With r²SCAN, we obtain for an extra Cu atom in organosilicate glass (SiCOH) with CH₂ as a quarter of its bridges (+1 charge state, average over supercells) (remark: not checked against measurements; the glass is a bond-switching model) a ΔE‡ for 10 Å migration from the lowest-energy site of 0.77 eV.
With r²SCAN, we obtain for an interstitial Co atom in porous organosilicate glass (SiCOH) with two methyls per three Si atoms (+1 charge state, average over supercells) (remark: not checked against measurements; the glass is a bond-switching model; a saddle is unconfirmed; a lower path may be missing) a ΔE‡ for 10 Å migration from the lowest-energy site of 0.86 eV.